orthorhombic AlGaI4 (Pnna) by G0W0 with spin-orbit coupling -> calculated electronic band gap 5.25 eV
Mg3Ga2S6 (R3) by HSE -> mean atomic volume 23.2 Å³/atom